hydroxylated α-Al2O3(0001), with 5.1 terminal OH and 5.1 bridging OH per nm², Si atom (in ClH2Si; bonded to 2 H and Cl, and to O of the surface) of reacted SiH2Cl2 (split into ClH3OSi (with OH from the slab, with no bond to the surface) and Cl (on Al)), coverage 0.73 per nm² by r2SCAN+rVV10 (remark: other products may be lower) -> bonded Si–H distance 1.47 Å, bonded Si–Cl distance 2.08 Å, silicon–oxygen bond distance to the surface 1.64 Å, z − z(top heavy atom of the adsorbate-free surface) 1.6 Å